DFT (r2SCAN) run on Ba₂BiNbO₆ (C2/m) finished: ΔE(VB1–VB2) = 1.49 eV
DFT (r2SCAN) run on Mg₂ZnP₂ (P3m1) finished: elastic constant C11 = 142 GPa, elastic constant C12 = 52.3 GPa, elastic constant C13 = 37.6 GPa, elastic constant C33 = 107 GPa, elastic constant C44 = 27.3 GPa, elastic constant C14 = -12.7 GPa
r²SCAN with spin–orbit coupling run on MgCoO₃ (P1̄) finished: orbital moment μL of Co for spins parallel to [0.86 1 0.48] = -0.006 μB, orbital moment μL of Co for spins parallel to [1 −0.99 −0.27] = 0.043 μB
r²SCAN+rVV10 shifted to the HSE06 gap run on Rb₃HoY₂Te₆ (C2/m) finished: index of refraction at 589 nm for light polarized perpendicular to the ab-plane = 2.55, nb(589 nm) = 2.80, refractive index along the a axis at 589 nm = 2.80